DFT results

amorphous SiO2 with 4.1 OH per nm², reaction [CHO2]* + HfCp(NMe2)3 → NMe2* + [CHO2]Hf(C5H5)(NMe2)2 (HfCp(NMe2)3 = (cyclopentadienyl)tris(dimethylamido)hafnium) at a full inhibitor layer of HCOOH (bound by HCOOH + OH* → CHO2* + H2O; 4.1 per nm²), 1.45 nm² cell by r2SCAN+rVV10 (remark: one patch of a glass that a learned potential made; the slab has a lower form) -> partial charge of the reacting Si atom at the transition state from Bader analysis 3.34 e, partial charge of the reacting O atom at the transition state from Bader analysis -1.42 e, partial charge of the reacting Hf atom at the transition state from Bader analysis 2.44 e, partial charge of the reacting N atom at the transition state from Bader analysis -1.22 e